Calculated properties

Task: estimate the rev-vdW-DF2 result for gaseous Gd(C11H20NO2)3 (C11H20NO2 has SMILES COCCN=C(C)C=C([O-])C(C)(C)C) (from the crystal with space group P21/c, 4 formula units per primitive cell).
Answer: permanent electric dipole moment (μ) 0.62 D, average Gd-O bond distance 2.410 Å and average Gd-N bond distance 2.516 Å

Task: estimate the r2SCAN+rVV10 result for initially clean Ir(111) after adsorption of 7.9 N atoms per nm² (0.76 nm² slab cell).
Answer: mean Bader charge before modification of surface Ir bonded to 1 N of the added atoms -0.07 e, mean net atomic charge (Bader) after modification, surface Ir with 1 added N neighbours 0.24 e, avg. Ir-Ir back bond length, surface before modification, intact bonds, surface Ir with 1 added N 2.699 Å and mean Ir–Ir back-bond length after modification, intact back bonds of surface Ir bonded to 1 added N 2.720 Å

Q: What does optB88-vdW//rev-vdW-DF2 give for the reaction CH3CH* → CH3* + CH* on N/Ti-terminated TiN(100) (remark: the same calculation in rev-vdW-DF2 missed its lab check)?
A: The ETS − EIS, with the adsorbed reactant as initial state is 1.31 eV.

Task: estimate the RPBE ΔSCF on r2SCAN+rVV10 geometries result for a surface Ni atom (bonded to 6 Al and 4 Ni, and to Si of the adsorbate; 0.1 Å below the adsorbate-free surface's top heavy atom) beside reacted Si2Cl6 (split into Cl5Si2 (on Ni) and Cl (on Al and Ni)) on bare NiAl(110) (coverage 1.08 per nm²) (remark: its lab check passed, but had no case like this; other products may be lower).
Answer: Ni 2p3/2 core-electron binding energy (CEBE) from EF on a scale anchored to one measured line 853.47 eV and Ni 2p3/2 BE shift from the substrate signal 0.59 eV